Simulation summary

CClN in I4mm, at 4.5 GPa
functional: vdW-DF3-opt1
hole mass (harmonic mean over directions): 1.099 m_e

Y₆IrO₁₂ in R3̄, +3% uniaxial strain along [0001]
functional: r2SCAN
remark: doubtful
hole mass (harmonic mean over directions): 3.692 m_e

C₉H₁₁NO₃ in P1
functional: HSE06+D3
remark: doubtful
hole mass (harmonic mean over directions): 6.601 m_e

Li2O in Pnma, at 16 GPa
functional: PBEsol
hole mass (harmonic mean over directions): 1.455 m_e

carbon disulfide in P4₂/mnm, at 0.5 GPa
functional: rVV10
remark: doubtful
hole mass (harmonic mean over directions): 0.897 m_e

C₆HF₅O in Cc
functional: r2SCAN+D3(BJ)-ATM
remark: doubtful
hole mass (harmonic mean over directions): 6.951 m_e

strontium pyrotantalate in C2/m
functional: PBEsol
hole mass (harmonic mean over directions): 1.635 m_e
shear modulus (Hill average): 25.45 GPa
Young's modulus (Hill average): 69.75 GPa
Poisson's ratio (Hill average): 0.370
longitudinal speed of sound in a polycrystal: 4.723 km/s

ordered In₀.₅Ga₀.₅S₀.₂₅Se₀.₇₅ in Pm, -2.4% biaxial strain in the (001) plane
functional: vdW-DF-C09
hole mass (harmonic mean over directions): 0.341 m_e

MgZn₅S₆ in C222
functional: r2SCAN
hole mass (harmonic mean over directions): 0.447 m_e
median energy of the optical transitions: 6.907 eV

GeSb2Te4, sheet, -2% uniaxial strain along a shortest lattice vector
functional: LDA
hole mass (harmonic mean over directions): 0.230 m_e

Sn2SeTe in Cm, +0.5% uniaxial strain along [100]
functional: MS0
remark: doubtful: the gap is so narrow that the bands may be inverted
hole mass (harmonic mean over directions): 0.151 m_e

Cs₂Ag₂ZrSe₄ in P1
functional: r2SCAN
hole mass (harmonic mean over directions): 1.357 m_e
energy relative to the C222 order with 100% unlike pairs: 116.7 meV/atom